Computed values

| compound | system | functional | remark | ε∞,⊥ | high-frequency dielectric constant parallel to the c axis |
|---|---|---|---|---|---|
| Sr-Zr co-doped wurtzite GaN with 8.33% Sr and 8.33% Zr on the cation sites | unstressed, disorder represented by a single Ga40Sr4Zr4N48 quasirandom cell | hybrid DFT (HSE06) | the same calculation in r2SCAN+rVV10 missed its lab check | 5.43 | 5.59 |
| Zn-Zr co-doped wurtzite GaN with 8.33% Zn and 8.33% Zr on the cation sites | (0001) growth plane, +2% biaxial strain, disorder represented by a single quasi-random Ga40Zn4Zr4N48 supercell | DFT (r2SCAN) | the same calculation in r2SCAN+rVV10 missed its lab check | 5.89 | 5.99 |
| Be-Hf co-doped wurtzite GaN with 4.17% Be and 4.17% Hf on the cation sites | unstressed, disorder represented by a single Ga44Be2Hf2N48 quasirandom cell | hybrid DFT (HSE06) | the same calculation in r2SCAN+rVV10 missed its lab check | 5.14 | 5.30 |